Relaxed structures from a DFT study of the reaction O-ZrCl(OH)2* + H2O → O-Zr(OH)3* + HCl (co-reactant's ligand exchange; following O-H* + ZrCl4 → O-ZrCl3* + HCl and then O-ZrCl3* + H2O → O-ZrCl2(OH)* + HCl and then O-ZrCl2(OH)* + H2O → O-ZrCl(OH)2* + HCl; the grafted Zr is bonded to one O and one OH of the surface) on α-cristobalite SiO2(101) with 4.9 single silanols per nm²

They can include metastable forms, forms that only their symmetry keeps from distorting, and reference structures, such as a clean host or a free molecule. Many lattices were held, and may come from another functional. Learned potentials proposed many of the starting structures, and made any amorphous part.

A slab (2 Cl, 16 H, 65 O, 32 Si and 1 Zr atoms), relaxed in r2SCAN+rVV10 with the first 40 atoms held:
116
Lattice="12.8567 0 0 -2.0524 12.6918 0 0 0 25" pbc="T T F"
H 7.08 2.814 6
H 3.353 5.987 6
H -0.375 9.16 6
H 8.755 12.333 6
H 1.73 0.184 6.474
H 10.859 3.357 6.474
H 7.132 6.53 6.474
H 3.405 9.703 6.474
O 5.86 1.102 7.332
O 2.133 4.275 7.332
O 11.262 7.448 7.332
O 7.535 10.621 7.332
Si 6.589 2.542 7.355
Si 2.862 5.715 7.355
Si -0.866 8.888 7.355
Si 8.264 12.061 7.355
Si 2.254 0.295 7.843
O 9.267 0.518 7.774
Si 11.383 3.467 7.843
O 5.539 3.691 7.774
Si 7.656 6.64 7.843
O 1.812 6.864 7.774
Si 3.929 9.813 7.843
O 10.941 10.037 7.774
O 0 2.816 7.898
O 9.129 5.989 7.898
O 5.402 9.162 7.898
O 1.675 12.335 7.898
Si 5.232 0.017 8.345
O 2.383 1.84 8.29
Si 1.505 3.19 8.345
O 11.512 5.013 8.29
Si 10.634 6.363 8.345
O 7.785 8.186 8.29
Si 6.907 9.536 8.345
O 4.058 11.358 8.29
O 7.806 2.577 8.414
O 4.078 5.75 8.414
O 0.351 8.923 8.414
O 9.481 12.096 8.414
Si 1.645 8.063 8.846
Si 9.107 1.719 8.854
O 10.409 2.674 8.867
Si 5.379 4.895 8.855
O 6.683 5.848 8.865
O 2.952 9.016 8.869
Si 10.783 11.238 8.853
O -0.773 12.196 8.865
O 5.233 0.657 9.829
O 1.537 3.829 9.823
O 10.652 7.008 9.821
O 6.944 10.163 9.833
O 1.403 7.455 10.321
O 10.606 10.662 10.349
O 8.918 1.146 10.358
O 5.191 4.347 10.364
O 0.088 2.147 11.224
O 9.236 5.32 11.241
O 5.507 8.476 11.232
Si 4.577 0.406 11.28
Si 0.867 3.567 11.263
Si 10.001 6.751 11.271
Si 6.31 9.882 11.286
O 1.761 11.67 11.26
O -0.163 4.764 11.595
O 8.974 7.942 11.626
O 5.278 11.085 11.634
O 3.576 1.606 11.667
Si 1.921 7.637 11.84
Si 9.418 1.348 11.888
Si 5.672 4.542 11.9
Si 11.095 10.864 11.882
O 3.395 6.995 11.996
O 10.887 0.734 12.123
O 7.147 3.928 12.123
O -0.296 10.229 12.119
O 2.073 9.202 12.208
O 9.512 2.907 12.29
O 5.772 6.097 12.337
Si 4.903 7.459 12.339
O -1.63 12.43 12.258
O 5.776 0.408 12.376
Si 12.438 1.11 12.371
O 2.021 3.588 12.393
Si 8.693 4.298 12.381
O 11.175 6.772 12.382
O 7.451 9.896 12.425
Si 1.256 10.587 12.363
Si -0.383 5.884 12.748
Si 5.047 12.254 12.713
O 8.369 0.544 12.84
Si 3.349 2.758 12.798
O 4.636 3.74 12.843
O 0.906 6.863 12.832
Si 8.801 9.064 12.794
O 10.034 10.106 12.826
O 5.03 8.29 13.731
O -0.207 1.804 13.829
O 8.879 4.987 13.845
O 1.589 11.191 13.825
H 0.663 1.693 14.237
H 9.786 5.036 14.181
O -0.747 5.167 14.161
O 4.691 11.536 14.175
O 3.025 2.135 14.252
H -0.372 4.294 14.331
H 8.436 7.456 14.302
O 8.687 8.384 14.252
H 5.113 10.676 14.339
H 4.561 8.032 14.531
H 3.769 1.755 14.765
O 5.14 0.836 15.418
Zr 2.617 11.619 15.412
H 5.924 1.38 15.527
Cl 3.744 9.718 16.373
Cl 0.884 11.759 17.004

A slab (2 Cl, 16 H, 65 O, 32 Si and 1 Zr atoms), relaxed in r2SCAN+rVV10 with the first 40 atoms held:
116
Lattice="12.8567 0 0 -2.0524 12.6918 0 0 0 25" pbc="T T F"
H 7.08 2.814 6
H 3.353 5.987 6
H -0.375 9.16 6
H 8.755 12.333 6
H 1.73 0.184 6.474
H 10.859 3.357 6.474
H 7.132 6.53 6.474
H 3.405 9.703 6.474
O 5.86 1.102 7.332
O 2.133 4.275 7.332
O 11.262 7.448 7.332
O 7.535 10.621 7.332
Si 6.589 2.542 7.355
Si 2.862 5.715 7.355
Si -0.866 8.888 7.355
Si 8.264 12.061 7.355
Si 2.254 0.295 7.843
O 9.267 0.518 7.774
Si 11.383 3.467 7.843
O 5.539 3.691 7.774
Si 7.656 6.64 7.843
O 1.812 6.864 7.774
Si 3.929 9.813 7.843
O 10.941 10.037 7.774
O 0 2.816 7.898
O 9.129 5.989 7.898
O 5.402 9.162 7.898
O 1.675 12.335 7.898
Si 5.232 0.017 8.345
O 2.383 1.84 8.29
Si 1.505 3.19 8.345
O 11.512 5.013 8.29
Si 10.634 6.363 8.345
O 7.785 8.186 8.29
Si 6.907 9.536 8.345
O 4.058 11.358 8.29
O 7.806 2.577 8.414
O 4.078 5.75 8.414
O 0.351 8.923 8.414
O 9.481 12.096 8.414
Si 9.106 1.719 8.854
O 10.409 2.674 8.867
Si 5.379 4.894 8.852
O 6.682 5.849 8.865
Si 1.65 8.063 8.851
O 2.952 9.022 8.866
Si 10.781 11.237 8.856
O -0.774 12.195 8.865
O 5.22 0.66 9.829
O 1.519 3.828 9.824
O 10.656 7.006 9.823
O 6.94 10.189 9.818
O 1.459 7.462 10.337
O 8.907 1.149 10.357
O 5.195 4.331 10.355
O 10.594 10.663 10.355
O 0.052 2.17 11.245
O 9.206 5.336 11.236
O 5.449 8.527 11.197
Si 6.253 9.931 11.247
Si 4.543 0.445 11.278
Si 0.837 3.589 11.262
Si 9.981 6.76 11.263
O 1.686 11.732 11.269
O 3.567 1.675 11.645
O -0.183 4.802 11.581
O 8.955 7.965 11.588
O 5.23 11.141 11.574
Si 9.386 1.354 11.893
Si 5.67 4.565 11.888
Si 1.927 7.694 11.87
Si 11.058 10.867 11.897
O 10.854 0.741 12.136
O 7.133 3.941 12.147
O 3.403 7.094 12.131
O 2.043 9.267 12.201
O -0.333 10.249 12.159
O 9.494 2.916 12.283
O 5.8 6.134 12.252
O -1.682 12.434 12.273
O 5.731 0.437 12.385
Si 12.401 1.124 12.385
O 1.988 3.624 12.393
Si 8.682 4.309 12.386
O 11.138 6.791 12.394
Si 4.945 7.498 12.355
O 7.397 9.946 12.388
Si 1.218 10.644 12.386
Si -0.398 5.92 12.738
Si 8.723 9.083 12.741
Si 5.002 12.272 12.701
O 8.331 0.552 12.835
Si 3.334 2.815 12.784
O 4.603 3.816 12.841
O 0.877 6.914 12.824
O 9.99 10.084 12.83
O -0.242 1.813 13.845
O 8.919 5.007 13.839
O 5.172 8.225 13.799
O 1.565 11.255 13.836
O 4.636 11.487 14.116
O 3.008 2.174 14.233
H 9.822 4.952 14.186
O -0.745 5.196 14.155
H 6.069 8.16 14.16
O 8.363 8.357 14.153
H 4.962 10.579 14.236
H 0.625 1.695 14.256
H -0.337 4.341 14.334
H 8.743 7.486 14.32
H 3.751 1.994 14.835
Zr 2.63 11.64 15.434
Cl 5.575 1.185 15.761
O 3.553 10.109 16.146
H 3.394 9.354 16.715
Cl 0.869 11.804 17.002

A slab (2 Cl, 16 H, 65 O, 32 Si and 1 Zr atoms), relaxed in r2SCAN+rVV10 with the first 40 atoms held:
116
Lattice="12.8567 0 0 -2.0524 12.6918 0 0 0 25" pbc="T T F"
H 7.08 2.814 6
H 3.353 5.987 6
H -0.375 9.16 6
H 8.755 12.333 6
H 1.73 0.184 6.474
H 10.859 3.357 6.474
H 7.132 6.53 6.474
H 3.405 9.703 6.474
O 5.86 1.102 7.332
O 2.133 4.275 7.332
O 11.262 7.448 7.332
O 7.535 10.621 7.332
Si 6.589 2.542 7.355
Si 2.862 5.715 7.355
Si -0.866 8.888 7.355
Si 8.264 12.061 7.355
Si 2.254 0.294 7.843
O 9.266 0.518 7.774
Si 11.383 3.467 7.843
O 5.539 3.691 7.774
Si 7.656 6.64 7.843
O 1.812 6.864 7.774
Si 3.929 9.813 7.843
O 10.942 10.037 7.774
O 0 2.816 7.898
O 9.129 5.989 7.898
O 5.402 9.162 7.898
O 1.675 12.335 7.898
Si 5.232 0.017 8.345
O 2.383 1.84 8.29
Si 1.505 3.19 8.345
O 11.512 5.013 8.29
Si 10.634 6.363 8.345
O 7.785 8.186 8.29
Si 6.907 9.536 8.345
O 4.058 11.358 8.29
O 7.806 2.577 8.414
O 4.078 5.75 8.414
O 0.351 8.923 8.414
O 9.48 12.096 8.414
Si 1.65 8.063 8.848
Si 9.108 1.721 8.851
O 10.409 2.676 8.866
Si 5.377 4.892 8.852
O 6.679 5.849 8.866
O 2.951 9.022 8.867
Si 10.782 11.239 8.852
O -0.772 12.195 8.865
O 5.239 0.655 9.834
O 1.533 3.848 9.814
O 10.63 7.014 9.823
O 6.935 10.159 9.833
O 5.179 4.303 10.341
O 1.447 7.459 10.332
O 10.605 10.663 10.349
O 8.934 1.14 10.351
O 0.076 2.191 11.225
Si 4.567 0.437 11.282
Si 0.856 3.611 11.253
O 9.191 5.387 11.287
Si 9.98 6.802 11.285
O 5.443 8.544 11.29
Si 6.277 9.927 11.281
O 1.732 11.712 11.269
O -0.164 4.817 11.581
O 8.978 8.021 11.633
O 5.275 11.169 11.586
O 3.577 1.651 11.65
Si 9.437 1.387 11.874
Si 5.684 4.532 11.865
Si 1.942 7.662 11.858
Si 11.09 10.892 11.879
O 10.896 0.758 12.141
O 7.144 3.887 12.087
O 3.409 7.037 12.09
O -0.307 10.245 12.13
O 9.544 2.952 12.227
O 5.82 6.102 12.206
O 2.08 9.239 12.198
O -1.618 12.463 12.224
O 5.746 0.429 12.406
Si 12.448 1.141 12.368
O 2.017 3.635 12.376
Si 8.673 4.308 12.387
O 11.168 6.817 12.382
Si 4.946 7.445 12.387
O 7.418 9.963 12.423
Si 1.244 10.61 12.356
Si -0.39 5.929 12.743
Si 5.057 12.322 12.685
O 8.372 0.609 12.829
Si 3.344 2.806 12.777
O 4.63 3.783 12.838
O 0.896 6.912 12.834
Si 8.774 9.14 12.799
O 10.024 10.162 12.841
O -0.174 1.816 13.831
O 1.592 11.205 13.827
O 8.797 4.917 13.88
O 5.242 7.997 13.875
O 4.748 11.563 14.143
H 0.724 1.761 14.191
O 2.975 2.169 14.219
H 9.681 5.109 14.218
O -0.735 5.205 14.155
H -0.39 4.317 14.307
O 8.642 8.497 14.272
H 7.874 7.94 14.44
H 4.633 8.547 14.411
H 5.382 10.884 14.42
H 3.675 1.827 14.796
Zr 2.755 11.263 15.37
O 3.864 9.605 15.589
Cl 5.264 0.841 16.039
H 3.659 8.997 16.309
Cl 1.308 10.676 17.134

A slab (1 Cl, 17 H, 66 O, 32 Si and 1 Zr atoms), relaxed in r2SCAN+rVV10 with the first 40 atoms held:
117
Lattice="12.8567 0 0 -2.0524 12.6918 0 0 0 25" pbc="T T F"
H 7.08 2.814 6
H 3.353 5.987 6
H -0.375 9.16 6
H 8.755 12.333 6
H 1.73 0.184 6.474
H 10.859 3.357 6.474
H 7.132 6.53 6.474
H 3.405 9.703 6.474
O 5.86 1.102 7.332
O 2.133 4.275 7.332
O 11.262 7.448 7.332
O 7.535 10.621 7.332
Si 6.589 2.542 7.355
Si 2.862 5.715 7.355
Si -0.866 8.888 7.355
Si 8.264 12.061 7.355
Si 2.254 0.295 7.843
O 9.267 0.518 7.774
Si 11.383 3.467 7.843
O 5.539 3.691 7.774
Si 7.656 6.64 7.843
O 1.812 6.864 7.774
Si 3.929 9.813 7.843
O 10.941 10.037 7.774
O 0 2.816 7.898
O 9.129 5.989 7.898
O 5.402 9.162 7.898
O 1.675 12.335 7.898
Si 5.232 0.017 8.345
O 2.383 1.84 8.29
Si 1.505 3.19 8.345
O 11.512 5.013 8.29
Si 10.634 6.363 8.345
O 7.785 8.186 8.29
Si 6.907 9.536 8.345
O 4.058 11.358 8.29
O 7.806 2.577 8.414
O 4.078 5.75 8.414
O 0.351 8.923 8.414
O 9.481 12.096 8.414
Si 9.108 1.721 8.849
Si 1.649 8.063 8.849
Si 10.781 11.238 8.85
O 10.409 2.677 8.865
Si 5.378 4.892 8.852
O 6.68 5.849 8.864
O 2.952 9.021 8.867
O -0.772 12.192 8.866
O 5.243 0.656 9.83
O 1.543 3.841 9.818
O 10.641 7.015 9.822
O 6.921 10.156 9.837
O 8.94 1.135 10.348
O 5.185 4.309 10.346
O 1.44 7.458 10.331
O 10.581 10.663 10.344
O 0.105 2.169 11.224
Si 4.578 0.428 11.279
Si 0.878 3.593 11.261
O 9.193 5.38 11.264
Si 9.989 6.791 11.28
O 5.451 8.533 11.309
Si 6.285 9.915 11.296
O 1.76 11.694 11.271
O 3.58 1.634 11.647
O -0.15 4.792 11.591
O 8.988 8.007 11.635
O 5.287 11.153 11.635
Si 9.456 1.389 11.864
Si 5.687 4.527 11.872
Si 1.942 7.655 11.856
Si 11.094 10.874 11.865
O 10.912 0.756 12.131
O 7.153 3.886 12.089
O 3.408 7.021 12.071
O -0.302 10.215 12.064
O 9.563 2.955 12.212
O 5.817 6.093 12.238
O 2.088 9.228 12.204
O -1.606 12.441 12.228
Si 1.237 10.594 12.344
O 5.768 0.442 12.391
Si 12.467 1.123 12.366
O 2.033 3.617 12.392
Si 8.684 4.307 12.371
O 11.17 6.787 12.384
Si 4.936 7.437 12.401
O 7.439 9.948 12.425
Si -0.381 5.909 12.746
Si 5.074 12.338 12.699
O 8.39 0.626 12.83
Si 3.358 2.777 12.79
O 4.644 3.758 12.841
O 0.897 6.902 12.833
Si 8.791 9.124 12.802
O 10.044 10.141 12.843
O -0.157 1.799 13.829
O 1.509 11.191 13.823
O 8.822 4.92 13.864
O 5.197 7.992 13.894
H 0.743 1.744 14.186
O 3.018 2.128 14.229
H 9.711 5.109 14.192
O -0.72 5.186 14.161
O 4.763 11.654 14.19
H -0.382 4.293 14.302
O 8.663 8.48 14.276
H 7.909 7.904 14.441
H 4.599 8.583 14.397
H 5.31 10.899 14.455
H 3.711 1.638 14.722
Zr 2.715 11.394 15.328
O 4.964 0.664 15.534
O 3.85 9.723 15.556
H 5.645 1.273 15.828
H 3.626 9.13 16.281
Cl 1.427 10.913 17.263

A slab (1 Cl, 17 H, 66 O, 32 Si and 1 Zr atoms), relaxed in r2SCAN+rVV10 with the first 40 atoms held:
117
Lattice="12.8567 0 0 -2.0524 12.6918 0 0 0 25" pbc="T T F"
H 7.08 2.814 6
H 3.353 5.987 6
H -0.375 9.16 6
H 8.755 12.333 6
H 1.73 0.184 6.474
H 10.859 3.357 6.474
H 7.132 6.53 6.474
H 3.405 9.703 6.474
O 5.86 1.102 7.332
O 2.133 4.275 7.332
O 11.262 7.448 7.332
O 7.535 10.621 7.332
Si 6.589 2.542 7.355
Si 2.862 5.715 7.355
Si -0.866 8.888 7.355
Si 8.264 12.061 7.355
Si 2.254 0.295 7.843
O 9.267 0.518 7.774
Si 11.383 3.467 7.843
O 5.539 3.691 7.774
Si 7.656 6.64 7.843
O 1.812 6.864 7.774
Si 3.929 9.813 7.843
O 10.941 10.037 7.774
O 0 2.816 7.898
O 9.129 5.989 7.898
O 5.402 9.162 7.898
O 1.675 12.335 7.898
Si 5.232 0.017 8.345
O 2.383 1.84 8.29
Si 1.505 3.19 8.345
O 11.512 5.013 8.29
Si 10.634 6.363 8.345
O 7.785 8.186 8.29
Si 6.907 9.536 8.345
O 4.058 11.358 8.29
O 7.806 2.577 8.414
O 4.078 5.75 8.414
O 0.351 8.923 8.414
O 9.481 12.096 8.414
Si 1.647 8.062 8.847
Si 9.107 1.72 8.853
O 10.408 2.676 8.867
Si 5.378 4.894 8.854
O 6.682 5.848 8.866
O 2.953 9.017 8.868
Si 10.783 11.239 8.851
O -0.773 12.196 8.865
O 5.234 0.662 9.828
O 1.54 3.84 9.817
O 10.643 7.003 9.826
O 6.939 10.167 9.832
O 1.417 7.45 10.322
O 10.605 10.661 10.347
O 8.927 1.138 10.354
O 5.184 4.334 10.358
O 0.093 2.157 11.213
O 5.517 8.473 11.236
Si 4.582 0.415 11.281
Si 0.868 3.579 11.255
O 9.225 5.337 11.27
Si 10 6.761 11.284
Si 6.307 9.885 11.286
O 1.775 11.677 11.266
O -0.162 4.775 11.588
O 8.984 7.963 11.641
O 5.27 11.083 11.64
O 3.576 1.61 11.669
Si 1.932 7.642 11.841
Si 9.432 1.35 11.88
Si 5.674 4.527 11.891
Si -1.746 10.872 11.873
O 3.404 7 12.016
O 10.902 0.739 12.125
O 7.144 3.899 12.103
O -0.284 10.23 12.1
O 2.086 9.207 12.199
O -1.611 12.44 12.24
O 9.523 2.91 12.27
O 5.787 6.084 12.314
Si 4.92 7.448 12.342
O 5.789 0.429 12.373
Si 12.454 1.117 12.361
O 2.023 3.602 12.384
Si 8.683 4.288 12.386
O 11.181 6.778 12.388
O 7.454 9.913 12.419
Si 1.267 10.59 12.367
Si -0.376 5.89 12.747
Si 5.054 12.265 12.708
O 8.385 0.545 12.833
Si 3.343 2.764 12.797
O 4.637 3.738 12.846
O 0.911 6.872 12.831
Si 8.811 9.096 12.797
O 10.052 10.126 12.831
O 5.094 8.247 13.747
O -0.178 1.809 13.82
O 1.582 11.18 13.83
O 8.827 4.935 13.868
H 0.716 1.742 14.189
O 2.999 2.145 14.247
H 9.725 5.071 14.201
O -0.72 5.164 14.161
O 4.691 11.587 14.185
H -0.382 4.271 14.297
O 8.715 8.45 14.273
H 8.142 7.686 14.39
H 5.153 10.765 14.414
H 4.538 8.088 14.518
H 3.735 1.751 14.77
H 5.889 1.338 15.164
O 5.091 0.878 15.437
Zr 2.609 11.626 15.433
Cl 3.818 9.711 16.351
O 1.246 11.689 16.757
H 0.636 11.45 17.453

A slab (1 Cl, 17 H, 66 O, 32 Si and 1 Zr atoms), relaxed in r2SCAN+rVV10 with the first 40 atoms held:
117
Lattice="12.8567 0 0 -2.0524 12.6918 0 0 0 25" pbc="T T F"
H 7.08 2.814 6
H 3.353 5.987 6
H -0.375 9.16 6
H 8.755 12.333 6
H 1.73 0.184 6.474
H 10.859 3.357 6.474
H 7.132 6.53 6.474
H 3.405 9.703 6.474
O 5.86 1.102 7.332
O 2.133 4.275 7.332
O 11.262 7.448 7.332
O 7.535 10.621 7.332
Si 6.589 2.542 7.355
Si 2.862 5.715 7.355
Si -0.866 8.888 7.355
Si 8.264 12.061 7.355
Si 2.254 0.295 7.843
O 9.267 0.518 7.774
Si 11.383 3.467 7.843
O 5.539 3.691 7.774
Si 7.656 6.64 7.843
O 1.812 6.864 7.774
Si 3.929 9.813 7.843
O 10.941 10.037 7.774
O 0 2.816 7.898
O 9.129 5.989 7.898
O 5.402 9.162 7.898
O 1.675 12.335 7.898
Si 5.232 0.017 8.345
O 2.383 1.84 8.29
Si 1.505 3.19 8.345
O 11.512 5.013 8.29
Si 10.634 6.363 8.345
O 7.785 8.186 8.29
Si 6.907 9.536 8.345
O 4.058 11.358 8.29
O 7.806 2.577 8.414
O 4.078 5.75 8.414
O 0.351 8.923 8.414
O 9.481 12.096 8.414
Si 9.107 1.72 8.852
O 10.408 2.676 8.866
Si 5.379 4.893 8.851
O 6.68 5.85 8.864
Si 1.651 8.063 8.851
O 2.952 9.022 8.866
Si 10.781 11.237 8.854
O -0.774 12.194 8.866
O 5.219 0.668 9.823
O 1.523 3.839 9.819
O 10.661 7.013 9.82
O 6.914 10.186 9.825
O 5.203 4.309 10.347
O 1.461 7.454 10.334
O 8.93 1.146 10.356
O 10.591 10.658 10.351
O 0.081 2.176 11.248
O 9.194 5.362 11.23
O 5.446 8.545 11.247
Si 4.551 0.461 11.276
Si 0.851 3.602 11.261
Si 9.984 6.777 11.259
Si 6.254 9.945 11.273
O 1.721 11.735 11.288
O 3.56 1.68 11.637
O -0.179 4.807 11.58
O 8.967 7.987 11.585
O 5.246 11.161 11.634
Si 9.422 1.377 11.884
Si 5.68 4.55 11.877
Si 1.937 7.686 11.865
Si 11.077 10.865 11.886
O 7.147 3.929 12.146
O 3.407 7.072 12.125
O -0.314 10.24 12.125
O 10.884 0.761 12.152
O 9.531 2.944 12.249
O 5.813 6.122 12.215
O 2.064 9.259 12.186
O -1.655 12.433 12.252
O 5.756 0.496 12.365
Si 12.439 1.126 12.387
O 2.007 3.655 12.387
Si 8.693 4.319 12.372
O 11.138 6.794 12.393
Si 4.947 7.477 12.37
O 7.418 9.966 12.396
Si 1.234 10.632 12.384
Si -0.395 5.926 12.735
Si 8.742 9.1 12.744
Si 5.018 12.334 12.716
O 8.357 0.604 12.84
Si 3.335 2.817 12.785
O 4.623 3.8 12.84
O 0.88 6.919 12.823
O 10.014 10.094 12.835
O 8.93 4.997 13.837
O 5.158 8.129 13.845
O 1.547 11.215 13.848
O -0.176 1.797 13.851
H 0.719 1.719 14.216
O 2.997 2.18 14.227
H 9.843 4.964 14.162
O -0.75 5.203 14.152
H 6.064 8.121 14.185
O 8.389 8.371 14.157
O 4.631 11.68 14.184
H -0.319 4.362 14.346
H 8.779 7.505 14.324
H 5.062 10.874 14.507
H 3.734 1.805 14.764
O 4.999 0.937 15.52
Zr 2.564 11.682 15.464
H 5.793 1.465 15.629
O 3.775 10.331 16.202
H 3.625 9.616 16.824
Cl 0.843 11.55 17.096

A slab (1 Cl, 17 H, 66 O, 32 Si and 1 Zr atoms), relaxed in r2SCAN+rVV10 with the first 40 atoms held:
117
Lattice="12.8567 0 0 -2.0524 12.6918 0 0 0 25" pbc="T T F"
H 7.08 2.814 6
H 3.353 5.987 6
H -0.375 9.16 6
H 8.755 12.333 6
H 1.73 0.184 6.474
H 10.859 3.357 6.474
H 7.132 6.53 6.474
H 3.405 9.703 6.474
O 5.86 1.102 7.332
O 2.133 4.275 7.332
O 11.262 7.448 7.332
O 7.535 10.621 7.332
Si 6.589 2.542 7.355
Si 2.862 5.715 7.355
Si -0.866 8.888 7.355
Si 8.264 12.061 7.355
Si 2.254 0.294 7.843
O 9.266 0.518 7.774
Si 11.383 3.467 7.843
O 5.539 3.691 7.774
Si 7.656 6.64 7.843
O 1.812 6.864 7.774
Si 3.929 9.813 7.843
O 10.942 10.037 7.774
O 0 2.816 7.898
O 9.129 5.989 7.898
O 5.402 9.162 7.898
O 1.675 12.335 7.898
Si 5.232 0.017 8.345
O 2.383 1.84 8.29
Si 1.505 3.19 8.345
O 11.512 5.013 8.29
Si 10.634 6.363 8.345
O 7.785 8.186 8.29
Si 6.907 9.536 8.345
O 4.058 11.358 8.29
O 7.806 2.577 8.414
O 4.078 5.75 8.414
O 0.351 8.923 8.414
O 9.48 12.096 8.414
Si 9.109 1.721 8.849
Si 1.649 8.063 8.848
Si 10.781 11.238 8.85
O 10.409 2.677 8.865
Si 5.377 4.893 8.853
O 6.68 5.849 8.865
O 2.952 9.021 8.868
O -0.772 12.193 8.866
O 5.246 0.66 9.829
O 1.543 3.84 9.819
O 10.638 7.013 9.823
O 6.925 10.158 9.836
O 8.941 1.134 10.348
O 5.183 4.312 10.347
O 1.442 7.459 10.331
O 10.58 10.661 10.343
O 0.099 2.175 11.23
Si 4.579 0.428 11.277
Si 0.879 3.595 11.264
O 9.197 5.382 11.28
Si 9.992 6.793 11.285
O 5.462 8.529 11.306
Si 6.289 9.916 11.295
O 1.759 11.696 11.26
O 3.581 1.634 11.648
O -0.143 4.799 11.595
O 8.99 8.01 11.638
O 5.285 11.149 11.632
Si 9.457 1.386 11.864
Si 5.688 4.526 11.873
Si 1.948 7.66 11.854
Si 11.096 10.874 11.863
O 10.912 0.752 12.133
O 7.152 3.882 12.085
O 3.414 7.026 12.07
O -0.299 10.216 12.059
O 9.562 2.952 12.214
O 5.819 6.091 12.244
O 2.094 9.233 12.2
O -1.603 12.442 12.22
Si 1.24 10.598 12.338
O 5.768 0.438 12.39
Si 12.467 1.122 12.367
O 2.033 3.613 12.395
Si 8.683 4.302 12.378
O 11.177 6.797 12.383
Si 4.942 7.438 12.401
O 7.443 9.956 12.423
Si -0.375 5.918 12.748
Si 5.074 12.333 12.697
O 8.389 0.621 12.828
Si 3.36 2.775 12.791
O 4.645 3.756 12.842
O 0.904 6.909 12.835
Si 8.794 9.129 12.804
O 10.049 10.144 12.845
O -0.157 1.787 13.835
O 1.513 11.2 13.814
O 8.809 4.901 13.877
O 5.203 8 13.892
H 0.743 1.73 14.191
O 3.023 2.125 14.232
H 9.693 5.106 14.206
O -0.717 5.201 14.165
O 4.763 11.648 14.187
H -0.36 4.319 14.321
O 8.659 8.487 14.278
H 7.887 7.936 14.447
H 4.599 8.585 14.397
H 5.309 10.891 14.451
H 3.718 1.642 14.727
Zr 2.717 11.392 15.325
O 4.986 0.656 15.548
O 3.851 9.72 15.553
H 5.689 1.26 15.799
H 3.626 9.128 16.279
Cl 1.411 10.899 17.244

A slab (1 Cl, 19 H, 67 O, 32 Si and 1 Zr atoms), relaxed in r2SCAN+rVV10 with the first 40 atoms held:
120
Lattice="12.8567 0 0 -2.0524 12.6918 0 0 0 25" pbc="T T F"
H 7.08 2.814 6
H 3.353 5.987 6
H -0.375 9.16 6
H 8.755 12.333 6
H 1.73 0.184 6.474
H 10.859 3.357 6.474
H 7.132 6.53 6.474
H 3.405 9.703 6.474
O 5.86 1.102 7.332
O 2.133 4.275 7.332
O 11.262 7.448 7.332
O 7.535 10.621 7.332
Si 6.589 2.542 7.355
Si 2.862 5.715 7.355
Si -0.866 8.888 7.355
Si 8.264 12.061 7.355
Si 2.254 0.294 7.843
O 9.266 0.518 7.774
Si 11.383 3.467 7.843
O 5.539 3.691 7.774
Si 7.656 6.64 7.843
O 1.812 6.864 7.774
Si 3.929 9.813 7.843
O 10.942 10.037 7.774
O 0 2.816 7.898
O 9.129 5.989 7.898
O 5.402 9.162 7.898
O 1.675 12.335 7.898
Si 5.232 0.017 8.345
O 2.383 1.84 8.29
Si 1.505 3.19 8.345
O 11.512 5.013 8.29
Si 10.634 6.363 8.345
O 7.785 8.186 8.29
Si 6.907 9.536 8.345
O 4.058 11.358 8.29
O 7.806 2.577 8.414
O 4.078 5.75 8.414
O 0.351 8.923 8.414
O 9.48 12.096 8.414
Si 1.649 8.063 8.848
Si 10.782 11.239 8.849
Si 9.109 1.72 8.852
O 10.408 2.677 8.866
Si 5.377 4.892 8.854
O 6.681 5.848 8.865
O 2.951 9.021 8.867
O -0.773 12.195 8.866
O 5.242 0.663 9.825
O 1.537 3.847 9.815
O 10.635 7.008 9.826
O 6.921 10.172 9.831
O 5.183 4.315 10.35
O 1.437 7.456 10.328
O 10.598 10.655 10.344
O 8.947 1.133 10.353
O 0.09 2.184 11.227
Si 4.576 0.439 11.275
Si 0.867 3.607 11.257
O 9.196 5.38 11.291
Si 9.99 6.792 11.288
O 5.48 8.516 11.276
Si 6.286 9.915 11.289
O 1.756 11.707 11.27
O 3.578 1.649 11.634
O -0.158 4.808 11.588
O 8.991 8.012 11.64
O 5.269 11.132 11.649
Si 1.95 7.663 11.848
Si 9.447 1.379 11.877
Si 5.679 4.529 11.879
Si -1.748 10.879 11.863
O 7.143 3.885 12.095
O 3.415 7.026 12.055
O -0.288 10.233 12.102
O 10.91 0.761 12.158
O 9.545 2.945 12.228
O 5.817 6.094 12.249
O 2.098 9.236 12.185
O -1.607 12.449 12.216
O 5.773 0.458 12.376
Si 12.467 1.132 12.369
O 2.022 3.632 12.385
Si 8.674 4.301 12.388
O 11.174 6.806 12.389
Si 4.943 7.446 12.385
O 7.446 9.962 12.412
Si 1.263 10.608 12.362
Si -0.375 5.926 12.744
Si 5.055 12.327 12.704
O 8.386 0.598 12.835
Si 3.344 2.785 12.781
O 4.63 3.766 12.845
O 0.906 6.914 12.832
Si 8.794 9.138 12.796
O 10.056 10.149 12.846
O -0.124 1.787 13.838
O 1.561 11.19 13.833
O 8.807 4.903 13.886
O 5.192 8.056 13.856
H 0.806 1.812 14.121
O 2.978 2.122 14.207
H 9.695 5.107 14.206
O -0.71 5.207 14.164
O 4.727 11.626 14.191
H -0.358 4.322 14.31
O 8.659 8.505 14.277
H 7.879 7.965 14.447
H 4.518 8.55 14.387
H 5.2 10.798 14.376
H 3.677 1.6 14.678
O 4.878 0.692 15.424
O 3.705 9.572 15.442
Zr 2.76 11.385 15.404
H -0.09 11.02 15.745
H 5.428 1.275 15.956
H 3.878 9.195 16.312
O 0.715 10.966 16.272
H 0.536 11.104 17.21
Cl 3.111 11.392 17.86
